Relaxed structures from a DFT study of Ir(cyclo[C(CH2)CHCHCHCH])(chd) adsorbed on Ir(100)

They can include metastable forms and reference structures, such as a clean host or a free molecule. Learned potentials proposed many of the starting structures, and made any amorphous part.

A slab (C12H14Ir126), relaxed in rev-vdW-DF2 with the first 75 atoms held:
152
Lattice="13.643 0 0 0 13.643 0 0 0 27.5" pbc="T T F"
Ir 0 0 6
Ir 2.729 0 6
Ir 5.457 0 6
Ir 8.186 0 6
Ir 10.914 0 6
Ir 0 2.729 6
Ir 2.729 2.729 6
Ir 5.457 2.729 6
Ir 8.186 2.729 6
Ir 10.914 2.729 6
Ir 0 5.457 6
Ir 2.729 5.457 6
Ir 5.457 5.457 6
Ir 8.186 5.457 6
Ir 10.914 5.457 6
Ir 0 8.186 6
Ir 2.729 8.186 6
Ir 5.457 8.186 6
Ir 8.186 8.186 6
Ir 10.914 8.186 6
Ir 0 10.914 6
Ir 2.729 10.914 6
Ir 5.457 10.914 6
Ir 8.186 10.914 6
Ir 10.914 10.914 6
Ir 1.364 1.364 7.929
Ir 4.093 1.364 7.929
Ir 6.822 1.364 7.929
Ir 9.55 1.364 7.929
Ir 12.279 1.364 7.929
Ir 1.364 4.093 7.929
Ir 4.093 4.093 7.929
Ir 6.822 4.093 7.929
Ir 9.55 4.093 7.929
Ir 12.279 4.093 7.929
Ir 1.364 6.822 7.929
Ir 4.093 6.822 7.929
Ir 6.822 6.822 7.929
Ir 9.55 6.822 7.929
Ir 12.279 6.822 7.929
Ir 1.364 9.55 7.929
Ir 4.093 9.55 7.929
Ir 6.822 9.55 7.929
Ir 9.55 9.55 7.929
Ir 12.279 9.55 7.929
Ir 1.364 12.279 7.929
Ir 4.093 12.279 7.929
Ir 6.822 12.279 7.929
Ir 9.55 12.279 7.929
Ir 12.279 12.279 7.929
Ir 0 0 9.859
Ir 2.729 0 9.859
Ir 5.457 0 9.859
Ir 8.186 0 9.859
Ir 10.914 0 9.859
Ir 0 2.729 9.859
Ir 2.729 2.729 9.859
Ir 5.457 2.729 9.859
Ir 8.186 2.729 9.859
Ir 10.914 2.729 9.859
Ir 0 5.457 9.859
Ir 2.729 5.457 9.859
Ir 5.457 5.457 9.859
Ir 8.186 5.457 9.859
Ir 10.914 5.457 9.859
Ir 0 8.186 9.859
Ir 2.729 8.186 9.859
Ir 5.457 8.186 9.859
Ir 8.186 8.186 9.859
Ir 10.914 8.186 9.859
Ir 0 10.914 9.859
Ir 2.729 10.914 9.859
Ir 5.457 10.914 9.859
Ir 8.186 10.914 9.859
Ir 10.914 10.914 9.859
Ir 1.363 1.37 11.803
Ir 4.094 1.367 11.808
Ir 6.822 1.363 11.804
Ir 9.556 1.361 11.803
Ir 12.277 1.362 11.807
Ir 1.369 4.081 11.796
Ir 4.114 4.1 11.826
Ir 6.826 4.094 11.83
Ir 9.55 4.085 11.81
Ir 12.275 4.082 11.792
Ir 1.368 6.831 11.827
Ir 4.086 6.839 11.847
Ir 6.814 6.815 11.8
Ir 9.556 6.817 11.809
Ir 12.285 6.83 11.812
Ir 4.08 9.545 11.815
Ir 6.812 9.549 11.828
Ir 1.375 9.551 11.836
Ir 9.552 9.555 11.817
Ir 12.278 9.551 11.818
Ir 1.352 12.299 11.785
Ir 4.097 12.281 11.802
Ir 6.83 12.284 11.795
Ir 9.549 12.277 11.806
Ir 12.277 12.279 11.803
Ir -0.001 0.004 13.623
Ir 2.723 0.001 13.616
Ir -0.001 2.727 13.624
Ir 2.73 2.72 13.629
Ir 5.46 2.699 13.63
Ir 8.193 2.699 13.627
Ir 10.915 2.726 13.628
Ir 2.712 5.423 13.616
Ir 13.63 5.424 13.604
Ir 10.938 5.454 13.618
Ir 10.916 8.185 13.63
Ir 8.18 10.934 13.627
Ir 10.909 10.919 13.63
Ir 13.64 10.945 13.619
Ir 5.459 13.635 13.623
Ir 8.187 13.64 13.627
Ir 10.914 13.64 13.627
Ir 5.44 5.439 13.744
Ir 8.225 5.455 13.663
Ir 5.512 8.18 13.712
Ir 8.191 8.172 13.66
Ir 13.636 8.19 13.691
Ir 5.442 10.921 13.675
Ir 2.735 10.986 13.653
Ir 2.636 8.114 13.818
Ir 3.97 9.587 15.442
C 7.936 6.079 15.686
C 7.704 7.561 15.656
C 6.216 7.779 15.746
C 6.622 5.429 15.774
C 5.59 6.426 15.777
C 1.842 7.565 15.811
C 0.391 7.955 15.789
H 1.057 10.779 15.787
H 1.979 6.472 15.858
H 13.394 7.084 16.006
H 6.494 4.414 16.148
H 4.61 6.259 16.224
H 8.777 5.68 16.262
H 8.33 8.185 16.307
C 5.658 8.924 16.532
H 12.694 9.526 16.468
H 6.389 9.745 16.595
C 2.752 8.302 16.712
C 0.04 9.111 16.719
C 1.091 10.222 16.756
C 2.474 9.664 17.029
H 3.408 7.708 17.354
H 5.336 8.624 17.545
H 0.835 10.972 17.521
H 13.598 8.679 17.738
H 3.001 10.096 17.889

A slab (C12H14Ir126), relaxed in rev-vdW-DF2 with the first 75 atoms held:
152
Lattice="13.643 0 0 0 13.643 0 0 0 27.5" pbc="T T F"
Ir 0 0 6
Ir 2.729 0 6
Ir 5.457 0 6
Ir 8.186 0 6
Ir 10.914 0 6
Ir 0 2.729 6
Ir 2.729 2.729 6
Ir 5.457 2.729 6
Ir 8.186 2.729 6
Ir 10.914 2.729 6
Ir 0 5.457 6
Ir 2.729 5.457 6
Ir 5.457 5.457 6
Ir 8.186 5.457 6
Ir 10.914 5.457 6
Ir 0 8.186 6
Ir 2.729 8.186 6
Ir 5.457 8.186 6
Ir 8.186 8.186 6
Ir 10.914 8.186 6
Ir 0 10.914 6
Ir 2.729 10.914 6
Ir 5.457 10.914 6
Ir 8.186 10.914 6
Ir 10.914 10.914 6
Ir 1.364 1.364 7.929
Ir 4.093 1.364 7.929
Ir 6.822 1.364 7.929
Ir 9.55 1.364 7.929
Ir 12.279 1.364 7.929
Ir 1.364 4.093 7.929
Ir 4.093 4.093 7.929
Ir 6.822 4.093 7.929
Ir 9.55 4.093 7.929
Ir 12.279 4.093 7.929
Ir 1.364 6.822 7.929
Ir 4.093 6.822 7.929
Ir 6.822 6.822 7.929
Ir 9.55 6.822 7.929
Ir 12.279 6.822 7.929
Ir 1.364 9.55 7.929
Ir 4.093 9.55 7.929
Ir 6.822 9.55 7.929
Ir 9.55 9.55 7.929
Ir 12.279 9.55 7.929
Ir 1.364 12.279 7.929
Ir 4.093 12.279 7.929
Ir 6.822 12.279 7.929
Ir 9.55 12.279 7.929
Ir 12.279 12.279 7.929
Ir 0 0 9.859
Ir 2.729 0 9.859
Ir 5.457 0 9.859
Ir 8.186 0 9.859
Ir 10.914 0 9.859
Ir 0 2.729 9.859
Ir 2.729 2.729 9.859
Ir 5.457 2.729 9.859
Ir 8.186 2.729 9.859
Ir 10.914 2.729 9.859
Ir 0 5.457 9.859
Ir 2.729 5.457 9.859
Ir 5.457 5.457 9.859
Ir 8.186 5.457 9.859
Ir 10.914 5.457 9.859
Ir 0 8.186 9.859
Ir 2.729 8.186 9.859
Ir 5.457 8.186 9.859
Ir 8.186 8.186 9.859
Ir 10.914 8.186 9.859
Ir 0 10.914 9.859
Ir 2.729 10.914 9.859
Ir 5.457 10.914 9.859
Ir 8.186 10.914 9.859
Ir 10.914 10.914 9.859
Ir 1.367 1.368 11.807
Ir 4.094 1.362 11.82
Ir 6.822 1.357 11.83
Ir 9.549 1.358 11.819
Ir 12.282 1.36 11.8
Ir 1.369 4.091 11.811
Ir 4.094 4.092 11.814
Ir 9.542 4.097 11.832
Ir 12.282 4.088 11.806
Ir 1.364 6.821 11.814
Ir 4.099 6.828 11.81
Ir 6.832 6.815 11.807
Ir 9.551 6.808 11.818
Ir 12.291 6.814 11.806
Ir 1.356 9.546 11.803
Ir 6.822 9.541 11.817
Ir 9.555 9.544 11.801
Ir 12.285 9.55 11.796
Ir 4.07 9.567 11.783
Ir 1.36 12.283 11.803
Ir 4.089 12.28 11.816
Ir 6.817 12.269 11.802
Ir 9.552 12.276 11.817
Ir 12.279 12.28 11.805
Ir 6.825 4.117 11.86
Ir -0.001 0.002 13.627
Ir 2.713 0 13.631
Ir 0.001 2.726 13.628
Ir 2.732 2.725 13.634
Ir 5.45 2.734 13.637
Ir 8.192 2.709 13.637
Ir 10.923 2.716 13.623
Ir 0.013 5.453 13.628
Ir 2.737 5.458 13.627
Ir 10.947 5.457 13.621
Ir 2.727 8.195 13.621
Ir 5.421 8.179 13.646
Ir 8.252 8.18 13.648
Ir 10.925 8.19 13.618
Ir 13.639 8.187 13.629
Ir 2.697 10.913 13.62
Ir 8.223 10.897 13.648
Ir 10.941 10.908 13.622
Ir 13.641 10.912 13.626
Ir 10.927 13.642 13.632
Ir 5.44 5.484 13.688
Ir 5.406 10.892 13.66
Ir 5.465 13.61 13.69
Ir 8.171 13.596 13.697
Ir 8.217 5.439 13.822
Ir 6.72 7.138 15.5
C 6.043 12.835 15.643
C 7.548 12.786 15.637
C 7.929 11.334 15.709
C 5.569 11.416 15.732
H 9.924 5.015 15.846
H 6.069 3.844 15.922
C 8.829 5.181 15.906
C 6.713 10.522 15.862
H 8.332 3.058 15.996
H 4.623 11.179 16.229
H 8.835 11.041 16.252
H 8.068 13.466 16.327
H 5.571 13.561 16.32
C 6.69 9.166 16.462
C 8.149 3.992 16.576
C 8.53 6.454 16.608
H 9.325 7.2 16.692
C 6.651 4.196 16.799
H 5.764 9.045 17.049
C 6.329 5.637 17.109
H 7.573 9.09 17.112
H 5.338 5.823 17.538
C 7.381 6.539 17.457
H 6.311 3.577 17.65
H 8.648 3.844 17.555
H 7.279 7.311 18.221

A slab (C12H14Ir126), relaxed in rev-vdW-DF2 with the first 75 atoms held:
152
Lattice="13.643 0 0 0 13.643 0 0 0 27.5" pbc="T T F"
Ir 0 0 6
Ir 2.729 0 6
Ir 5.457 0 6
Ir 8.186 0 6
Ir 10.914 0 6
Ir 0 2.729 6
Ir 2.729 2.729 6
Ir 5.457 2.729 6
Ir 8.186 2.729 6
Ir 10.914 2.729 6
Ir 0 5.457 6
Ir 2.729 5.457 6
Ir 5.457 5.457 6
Ir 8.186 5.457 6
Ir 10.914 5.457 6
Ir 0 8.186 6
Ir 2.729 8.186 6
Ir 5.457 8.186 6
Ir 8.186 8.186 6
Ir 10.914 8.186 6
Ir 0 10.914 6
Ir 2.729 10.914 6
Ir 5.457 10.914 6
Ir 8.186 10.914 6
Ir 10.914 10.914 6
Ir 1.364 1.364 7.929
Ir 4.093 1.364 7.929
Ir 6.822 1.364 7.929
Ir 9.55 1.364 7.929
Ir 12.279 1.364 7.929
Ir 1.364 4.093 7.929
Ir 4.093 4.093 7.929
Ir 6.822 4.093 7.929
Ir 9.55 4.093 7.929
Ir 12.279 4.093 7.929
Ir 1.364 6.822 7.929
Ir 4.093 6.822 7.929
Ir 6.822 6.822 7.929
Ir 9.55 6.822 7.929
Ir 12.279 6.822 7.929
Ir 1.364 9.55 7.929
Ir 4.093 9.55 7.929
Ir 6.822 9.55 7.929
Ir 9.55 9.55 7.929
Ir 12.279 9.55 7.929
Ir 1.364 12.279 7.929
Ir 4.093 12.279 7.929
Ir 6.822 12.279 7.929
Ir 9.55 12.279 7.929
Ir 12.279 12.279 7.929
Ir 0 0 9.859
Ir 2.729 0 9.859
Ir 5.457 0 9.859
Ir 8.186 0 9.859
Ir 10.914 0 9.859
Ir 0 2.729 9.859
Ir 2.729 2.729 9.859
Ir 5.457 2.729 9.859
Ir 8.186 2.729 9.859
Ir 10.914 2.729 9.859
Ir 0 5.457 9.859
Ir 2.729 5.457 9.859
Ir 5.457 5.457 9.859
Ir 8.186 5.457 9.859
Ir 10.914 5.457 9.859
Ir 0 8.186 9.859
Ir 2.729 8.186 9.859
Ir 5.457 8.186 9.859
Ir 8.186 8.186 9.859
Ir 10.914 8.186 9.859
Ir 0 10.914 9.859
Ir 2.729 10.914 9.859
Ir 5.457 10.914 9.859
Ir 8.186 10.914 9.859
Ir 10.914 10.914 9.859
Ir 9.551 1.346 11.844
Ir 1.365 1.366 11.828
Ir 4.097 1.365 11.803
Ir 6.819 1.371 11.804
Ir 12.285 1.359 11.807
Ir 1.375 4.101 11.81
Ir 4.099 4.099 11.803
Ir 6.825 4.093 11.809
Ir 9.549 4.091 11.821
Ir 12.282 4.1 11.809
Ir 1.369 6.827 11.805
Ir 4.094 6.825 11.81
Ir 6.818 6.82 11.808
Ir 9.549 6.818 11.806
Ir 12.281 6.825 11.802
Ir 4.089 9.549 11.808
Ir 6.809 9.539 11.798
Ir 12.282 9.547 11.801
Ir 1.365 9.557 11.809
Ir 9.546 9.554 11.809
Ir 1.348 12.297 11.835
Ir 4.088 12.277 11.807
Ir 6.825 12.283 11.813
Ir 9.55 12.277 11.807
Ir 12.265 12.284 11.844
Ir 2.761 0.004 13.628
Ir 5.461 -0.001 13.628
Ir 2.76 2.737 13.625
Ir 5.461 2.729 13.628
Ir 8.169 2.725 13.634
Ir 0.008 2.763 13.645
Ir 0.003 5.483 13.621
Ir 2.732 5.461 13.628
Ir 5.46 5.458 13.629
Ir 8.185 5.456 13.63
Ir 10.917 5.475 13.625
Ir 0 8.189 13.628
Ir 2.727 8.189 13.629
Ir 5.458 8.188 13.63
Ir 8.182 8.179 13.619
Ir 10.912 8.187 13.621
Ir 2.727 10.916 13.631
Ir 5.451 10.911 13.619
Ir 8.168 10.907 13.625
Ir 13.639 10.889 13.632
Ir 10.937 2.736 13.658
Ir 10.913 10.88 13.667
Ir 0.032 13.631 13.745
Ir 8.168 13.624 13.689
Ir 10.89 13.63 13.766
C 11.636 2.322 15.64
Ir 9.501 12.189 15.578
C 11.318 0.86 15.717
C 13.13 2.45 15.676
C 12.609 0.136 15.778
C 0.041 1.084 15.767
H 1.033 0.887 16.172
H 9.862 9.422 16.207
H 7.432 10.248 16.182
H 12.679 12.775 16.198
H 11.054 2.991 16.288
H 13.584 3.251 16.268
H 9.311 1.137 16.379
C 10.123 0.4 16.466
C 9.573 10.337 16.728
C 8.218 10.805 16.699
H 7.072 12.598 17.037
H 11.564 10.976 17.225
C 10.505 11.223 17.349
C 8.026 12.108 17.254
H 10.368 0.242 17.522
C 8.674 12.442 18.579
C 10.104 11.868 18.66
H 8.673 13.532 18.727
H 10.831 12.644 18.948
H 10.173 11.097 19.446
H 8.039 12.029 19.383

A slab (C12H14Ir126), relaxed in rev-vdW-DF2 with the first 75 atoms held:
152
Lattice="13.643 0 0 0 13.643 0 0 0 27.5" pbc="T T F"
Ir 0 0 6
Ir 2.729 0 6
Ir 5.457 0 6
Ir 8.186 0 6
Ir 10.914 0 6
Ir 0 2.729 6
Ir 2.729 2.729 6
Ir 5.457 2.729 6
Ir 8.186 2.729 6
Ir 10.914 2.729 6
Ir 0 5.457 6
Ir 2.729 5.457 6
Ir 5.457 5.457 6
Ir 8.186 5.457 6
Ir 10.914 5.457 6
Ir 0 8.186 6
Ir 2.729 8.186 6
Ir 5.457 8.186 6
Ir 8.186 8.186 6
Ir 10.914 8.186 6
Ir 0 10.914 6
Ir 2.729 10.914 6
Ir 5.457 10.914 6
Ir 8.186 10.914 6
Ir 10.914 10.914 6
Ir 1.364 1.364 7.929
Ir 4.093 1.364 7.929
Ir 6.822 1.364 7.929
Ir 9.55 1.364 7.929
Ir 12.279 1.364 7.929
Ir 1.364 4.093 7.929
Ir 4.093 4.093 7.929
Ir 6.822 4.093 7.929
Ir 9.55 4.093 7.929
Ir 12.279 4.093 7.929
Ir 1.364 6.822 7.929
Ir 4.093 6.822 7.929
Ir 6.822 6.822 7.929
Ir 9.55 6.822 7.929
Ir 12.279 6.822 7.929
Ir 1.364 9.55 7.929
Ir 4.093 9.55 7.929
Ir 6.822 9.55 7.929
Ir 9.55 9.55 7.929
Ir 12.279 9.55 7.929
Ir 1.364 12.279 7.929
Ir 4.093 12.279 7.929
Ir 6.822 12.279 7.929
Ir 9.55 12.279 7.929
Ir 12.279 12.279 7.929
Ir 0 0 9.859
Ir 2.729 0 9.859
Ir 5.457 0 9.859
Ir 8.186 0 9.859
Ir 10.914 0 9.859
Ir 0 2.729 9.859
Ir 2.729 2.729 9.859
Ir 5.457 2.729 9.859
Ir 8.186 2.729 9.859
Ir 10.914 2.729 9.859
Ir 0 5.457 9.859
Ir 2.729 5.457 9.859
Ir 5.457 5.457 9.859
Ir 8.186 5.457 9.859
Ir 10.914 5.457 9.859
Ir 0 8.186 9.859
Ir 2.729 8.186 9.859
Ir 5.457 8.186 9.859
Ir 8.186 8.186 9.859
Ir 10.914 8.186 9.859
Ir 0 10.914 9.859
Ir 2.729 10.914 9.859
Ir 5.457 10.914 9.859
Ir 8.186 10.914 9.859
Ir 10.914 10.914 9.859
Ir 1.363 1.366 11.799
Ir 4.098 1.37 11.81
Ir 6.823 1.36 11.82
Ir 9.548 1.353 11.824
Ir 12.267 1.373 11.827
Ir 1.375 4.095 11.802
Ir 4.108 4.107 11.823
Ir 6.831 4.1 11.834
Ir 9.574 4.066 11.778
Ir 12.29 4.09 11.82
Ir 1.361 6.826 11.796
Ir 4.103 6.83 11.826
Ir 6.813 6.828 11.824
Ir 9.546 6.81 11.815
Ir 12.282 6.819 11.817
Ir 6.809 9.545 11.829
Ir 9.536 9.533 11.817
Ir 12.267 9.548 11.807
Ir 1.342 9.559 11.792
Ir 4.075 9.571 11.793
Ir 1.354 12.288 11.795
Ir 4.094 12.286 11.819
Ir 6.807 12.275 11.819
Ir 9.545 12.268 11.799
Ir 12.277 12.28 11.802
Ir 0.002 0 13.628
Ir 2.724 0.009 13.625
Ir 5.454 0.013 13.637
Ir 0.039 2.728 13.622
Ir 2.735 2.73 13.627
Ir 5.449 2.733 13.636
Ir 0.03 5.46 13.625
Ir 2.734 5.46 13.629
Ir 2.675 8.192 13.606
Ir 10.905 8.192 13.627
Ir 13.631 8.188 13.626
Ir 2.689 10.937 13.601
Ir 8.194 10.907 13.627
Ir 10.908 10.91 13.626
Ir 13.63 10.917 13.624
Ir 8.182 13.613 13.629
Ir 10.912 13.602 13.625
Ir 8.191 2.726 13.668
Ir 10.963 2.686 13.737
Ir 8.241 5.39 13.726
Ir 10.92 5.448 13.651
Ir 5.461 5.478 13.7
Ir 8.184 8.184 13.685
Ir 5.355 8.253 13.729
Ir 5.439 10.911 13.703
Ir 6.968 6.864 15.45
C 8.653 3.305 15.686
C 8.944 4.785 15.736
C 10.443 4.948 15.668
H 3.627 8.758 15.745
C 4.726 8.897 15.712
C 9.958 2.621 15.78
C 11.017 3.586 15.772
C 5.112 10.346 15.769
H 7.939 9.65 16.044
H 4.22 10.968 15.96
H 10.054 1.603 16.158
H 12.009 3.407 16.187
H 7.818 2.939 16.296
H 10.879 5.742 16.288
C 5.427 7.927 16.571
H 6.647 11.656 16.58
C 8.184 5.68 16.652
C 6.194 10.675 16.795
C 7.289 9.612 16.94
H 4.808 7.126 16.995
C 6.698 8.224 17.139
H 7.459 5.133 17.286
H 8.835 6.307 17.28
H 7.941 9.859 17.792
H 5.674 10.774 17.77
H 6.969 7.705 18.063
